With r²SCAN+D3(BJ), we obtain for As substituting for S (site 3 of 3) in TaMo3S6Se2 in P-6m2 (1 in 18) a lattice constant a of 3.249 Å, a lattice constant c of 24.79 Å, a mean distance from the doped site to its 3 nearest neighbours of 2.536 Å and a change in volume per atom of -0.008 %.

Calculations on the point defect Y_Sc in ScCuZrSe4 in #74 (1 in 4) with r²SCAN yield a lattice constant a of 7.737 Å, a lattice constant b of 7.799 Å, a lattice constant c of 10.98 Å, a mean distance from the doped site to its 6 nearest neighbours of 2.824 Å and a change in volume per atom of 1.611 %.

With HSE06, we obtain for the point defect Co_Zn in ilmenite-type zinc metasilicate (1 in 8) a lattice constant a of 4.743 Å, a lattice constant c of 13.82 Å, a mean distance from the doped site to its 3 nearest neighbours of 2.000 Å and a change in volume per atom of -0.033 %.

With r²SCAN, we obtain for MgZn2Se2Te in #156 a lattice constant a of 4.177 Å and a lattice constant c of 20.59 Å.

With GGA-PBEsol, we obtain for the point defect Zn_Mn (6-fold site) in FeMn2S4 in #8 (1 in 8) (remark: doubtful) a lattice constant a of 11.86 Å, a lattice constant b of 6.758 Å, a lattice constant c of 6.817 Å, a mean distance from the doped site to its 6 nearest neighbours of 2.440 Å and a change in volume per atom of 0.926 %.

With GGA-PBEsol, we obtain for TbTlSe2 in #166 a lattice constant a of 4.128 Å, a lattice constant c of 22.73 Å, a density of 7.740 g/cm³, a mean distance to the nearest neighbour of 2.957 Å and a shortest distance between two atoms of 2.859 Å. Experiment gives it a = 4.21, c = 23.13 Å (α-NaFeO2 type). Experiment gives TbTlSe2 (monoclinic) a density of 7.22 g/cm³ (X-ray).

With r²SCAN, we obtain for SrPtAs in #109 a lattice constant a of 4.325 Å, a lattice constant c of 14.90 Å, a density of 8.527 g/cm³, a mean distance to the nearest neighbour of 2.748 Å and a shortest distance between two atoms of 2.484 Å.

Calculations on the point defect Cl_N (site 1 of 4) in ZrTi6N7 in #139 (14.3% Cl) with r²SCAN yield a lattice constant a of 3.034 Å, a lattice constant c of 34.14 Å, a mean distance from the doped site to its 6 nearest neighbours of 2.736 Å and a change in volume per atom of 13.03 %.

With r²SCAN, we obtain for the point defect Ag_Cu in Cu2CdSnSe2Te2 in #42 (1 in 8) a lattice constant a of 8.589 Å, a lattice constant b of 8.643 Å, a lattice constant c of 11.96 Å, a mean distance from the doped site to its 4 nearest neighbours of 2.695 Å and a change in volume per atom of 1.526 %.

With GGA-PBEsol, we obtain for a (100) thin film of Ag8Ge (about 9 Å thick) a lattice constant a of 4.053 Å, a lattice constant b of 8.610 Å, a mean distance to the nearest neighbour of 2.777 Å and a height between the outermost atoms of 6.991 Å.

Calculations on Nb2Te3 in #11 with r²SCAN yield a lattice constant a of 7.177 Å, a lattice constant b of 3.684 Å and a lattice constant c of 9.934 Å.

With r²SCAN, we obtain for Y3MnAl3Ge2 in #189 (remark: not the ground state) a lattice constant a of 6.952 Å, a lattice constant c of 4.241 Å, a density of 5.125 g/cm³, a mean distance to the nearest neighbour of 2.754 Å and a shortest distance between two atoms of 2.664 Å.